| formula | space group | case | theory | remark | result |
|---|---|---|---|---|---|
| initially bare GaAs(110), after adsorbing 13.3 Cl per nm² | - | 1.35 nm² cell | r2SCAN+rVV10 | a rebuilt layer, which a real surface needn't reach | ⟨q_Bader⟩, added Cl, CN_Ga = 1 -0.56 e; mean length of the Cl-Ga bonds formed by added Cl with Ga coordination number 1 2.147 Å |
| Ru (ruthenium metal) | P6_3/mmc | exchange of a solute Ir atom with a neighboring Ru vacancy, jump distance 2.7 Å, fractional displacement (1, 1, 0) | r2SCAN meta-GGA | not checked against measurements | activation barrier for the jump 2.57 eV |
| amorphous SiO2 with 4.1 OH per nm² | - | reaction O-H* + AlMe3 → O-AlMe2* + CH4 (AlMe3 = trimethylaluminium) at a full inhibitor layer of (dimethylamino)trimethylsilane (bound by SiMe3(NMe2) + H* → SiC3H9* + C2H7N; 2.8 per nm²), 1.45 nm² cell, gas at 10 Pa | transition-state theory on ωB97M-V//r2SCAN+rVV10 | not checked against measurements; one patch of a glass that a learned potential made; the slab has a lower form; with estimated vibrations | log10 of net reaction events per site per second at 150 °C, disregarding competing reactions -8.9; log10 of net reaction events per site per second at 250 °C, disregarding competing reactions -7.8; log10 of net reaction events per site per second at 350 °C, disregarding competing reactions -7.1 |
| shorted metal-ferroelectric-metal structure of Pca2_1 Hf0.5Zr0.5O2(001) with Mo(110) as top and bottom electrodes | - | 8 cation planes thick, ordered alloy, bcc Mo strained to fit the film, abrupt single-domain model, polarization counted from cubic fluorite, with 1/2 O removed and 1/2 N added for each outermost cation at its top interface, polarized away from the top interface, at the interface that the polarization points away from | r2SCAN+rVV10 | not checked against measurements | film–electrode spacing, measured from the outermost cations to the first electrode plane 2.80 Å; first-layer buckling of the electrode 0.17 Å; areal Bader charge density of the nearer half of the electrode 4.15 e/nm²; mean N Bader charge (outermost N sites of the film) -1.48 e; mean O Bader charge (outermost O sites of the film) -1.24 e; greatest out-of-plane protrusion of the film's N atoms past its interfacial cation layer 1.55 Å |